Calculated properties

CrTaF6 in Fm-3m by r2SCAN+U → closest Ta–F contact distance 1.92 angstrom, closest Cr–F contact distance 2.30 angstrom
Ni21InB20 in Pm-3m by r²SCAN → first-neighbor distance r(B–B) 1.75 angstrom, closest Ni–B contact distance 2.00 angstrom, closest Ni–In contact distance 2.92 angstrom
Ba6Ca2RuIr3O18 in Cm, ruthenium-99 Mössbauer spectra by r²SCAN → Ru Mössbauer isomer shift with respect to ruthenium metal 0.08 mm/s, signed quadrupole coupling constant (QCC) of Ru -0.10 mm/s, principal component of the electric field gradient at the ruthenium site -1.33 ×10²¹ V/m², η_Q(Ru) 0.52
Pb3Cd3(BO3)4 in P63/m by HSE06 → theoretical minimum direct band gap 3.99 eV, theoretical band gap with SOC 3.74 eV, theoretical min. direct gap (incl. SOC) 3.93 eV
PbCrPa2O8 in Cmmm by r²SCAN → elastic modulus c11 332 GPa, elastic modulus c12 16.6 GPa, elastic modulus c13 118 GPa, elastic modulus c22 236 GPa, elastic modulus c23 136 GPa, elastic modulus c33 360 GPa
C13H12ClNO3S in P-1 by r2SCAN+rVV10 → mean Bader charge on carbon atoms 0.09 e, mean Bader charge on hydrogen atoms 0.11 e, mean Bader charge on oxygen atoms -1.31 e, mean Bader charge on nitrogen atoms -1.42 e, mean Bader charge on sulfur atoms 3.16 e, mean Bader charge on chlorine atoms -0.28 e
AgPdTeO6 in P-31c by r²SCAN → ρ 6.60 g/cm3
Ca2ZnGe3 in Pmm2 by r²SCAN → average Bader volume of Ca 14.8 Å^3, average Bader volume of Zn 21.3 Å^3, average Bader volume of Ge 27.5 Å^3